DFT results

* reaction H2O* + F* → HF* + OH* on Ir(211) precovered with 12.8 F per nm², lateral cell area: 1.09 nm²: optB88-vdW//rev-vdW-DF2 (remark: not checked against measurements; the layer rearranges into a higher form than its reference, and a lower one may exist; an adsorbed state may be short-lived) ΔE of reaction with adsorbates at infinite separation 0.62 eV
* surface step CH2CH(CH2)O* + O* → CH2CH(CH)O* + OH* on the (100) face of rhodium: RPBE//rev-vdW-DF2 (remark: not checked against measurements) ΔE of reaction with adsorbates at infinite separation 0.03 eV
* the reaction RuH2(PF3)3* → RuH(PF3)3* + H* on Al/Ru-terminated RuAl(110): RPBE//rev-vdW-DF2 (remark: this method puts whole depositions too far uphill) ΔE of reaction with adsorbates at infinite separation -0.24 eV
* the reaction CH3NHC* → CH2NHC* + H* on Co/Si-terminated CoSi2(110): r2SCAN+rVV10//rev-vdW-DF2 (remark: not checked against measurements) ΔE of reaction with adsorbates at infinite separation 0.14 eV
* reaction AlH(CH3)2* → Al(CH3)2* + H* on Al-terminated θ-CuAl2(001) precovered with 1.1 iPr-amd per nm², 1.83 nm² cell, iPr-amd: N,N'-diisopropylacetamidinate: RPBE//rev-vdW-DF2 (remark: this method puts whole depositions too far uphill) ΔE of reaction with adsorbates at infinite separation 0.25 eV
* dissociation of adsorbed H2 into 2 adsorbed H on Al/Ni-terminated NiAl(110) precovered with CH3 at 8.5 per nm², lateral cell area: 0.94 nm²: RPBE//rev-vdW-DF2 (remark: not checked against measurements) ΔE of reaction with adsorbates at infinite separation -0.11 eV